Computed values

Compound; Space group; Case; Method; Theoretical smallest direct gap [eV]; expt.
In2Ga2AlSb5; Imm2; -; DFT-HSE06; 0.695; -
TlKH2F4; I422; -; DFT-HSE06; 6.568; -
CdGeN2; I-42d; +1.6% equibiaxial strain in (001), other strain components zero; DD-r2SCANH; 1.879; -
Ga4NPAs2; I-4; -; DFT-HSE06; 1.257; -
BiSb3P4S4; P1; -; HSE06+D3(BJ); 1.793; -
RhSbSe; P213; -; HISS; 1.846; -
orthorhombic ZnGeN2; Pna21; +1% uniaxial strain along [100]; DFT-HSE06; 3.261; unstrained ZnGeN2 (Pna21): band gap = 3.4 eV (photoluminescence)
TlAsF6; R-3; +3% biaxial strain in the (11-20) plane; QSGW; 9.949; -
LiAsF6; Fm-3m; on the lattice of LiPF6; DFT-r2SCAN; 6.713; -
CdCa2SO6; R-3; -; DFT (LDA); 2.701; -
RbPbIrH6; P3m1; -; DFT-HSE06; 3.142; -
Rb2CsKAg4S4; C2/m; +2% biaxial strain in the (100) plane; GW (G₀W₀@r2SCAN); 1.304; -